With GAM, we obtain for ErBi2O4I (P4/mmm, No. 123) a largest spin moment on one atom of 2.629 μB.
Calculations on ZrNbTaAu2 (Cmcm) with vdW-DF3-opt1 (remark: doubtful: it includes the strain energy of another functional's geometry) yield an energy of mixing from Nb2TaAu2 and Zr2TaAu2 in the I4/mmm structure of -7.437 meV/atom.